DFT results

Formula, Symmetry, System, Functional, Remark, Result
Ru5Nb3Ti2, -, "(100) surface slab, thickness ≈ 13 Å, indexed as {211} in the underlying cubic cell, Ni substituted for the outermost Ru", HSE, -, theoretical band gap 0.00 eV
AuHf4C2S, P-6m2, "N dopant on a C site, on 1 of 8 sublattice sites", r2SCAN+SOC, -, N(E) within ~0.4 eV of EF 0.401 states/eV per atom
BiZnFr, P-6m2, -, HSE, -, theoretical band gap 0.00 eV
Zn2SiF8, C2/m, -, GGA-PBEsol, doubtful, orientationally averaged effective hole mass (harmonic average) 2.742 m0